{"compound": "CeCo3Ni2", "space_group": "P6/mmm", "method": "r2SCAN meta-GGA", "B0 [GPa]": 151}
{"compound": "BaAgP", "space_group": "P63/mmc", "method": "r2SCAN meta-GGA", "B0 [GPa]": 56}